Simulation summary

LAK on r²SCAN geometries gives an O atom (bonded to 2 Ga and 1 Zn; 3.85 Å from the defect) at an O vacancy with one H 2.9 Å away (charge -1; as H on metal; the missing O was bonded to 1 In, 1 Ga and 2 Zn; the metals nearest to the vacant site are Ga at 1.7 Å, In at 1.9 Å, Zn at 2.2 Å, Zn at 2.3 Å and In at 3.6 Å) in amorphous In-Ga-Zn oxide (In:Ga:Zn = 3:2:1) (remark: such values missed their lab check; a learned potential made the glass; it may ionize in a larger cell; metals trap two of the electrons, and in HSE06 such forms are almost never as stable as charge +1) a quadrupole coupling C_Q of ¹⁷O of 5.40 MHz.
LAK on r²SCAN geometries predicts that an O atom (bonded to 4 In; 3.55 Å from the defect) at an O vacancy (charge +2; the missing O was bonded to 3 In and 1 Ga; nearest metals In at 2.0 Å, In at 2.0 Å, Ga at 2.2 Å, In at 2.6 Å and Ga at 3.7 Å) in a-In-Ga-O (cation ratio In:Ga = 3:1) (remark: such values missed their lab check; a learned potential made the glass) has a quadrupole coupling C_Q of ¹⁷O of -3.22 MHz.